First-principles data

Co7B3 in P6_3mc
functional: DFT (r2SCAN)
g(EF): 0.50 per eV per atom

Nb4MnRu5 in C2/m
functional: DFT (r2SCAN)
g(EF): 0.69 per eV per atom

YInGa2 in P4/mmm
functional: DFT (r2SCAN)
g(EF): 0.37 per eV per atom

Ta2Rh9Cu in P4/mmm
functional: DFT (r2SCAN)
g(EF): 0.86 per eV per atom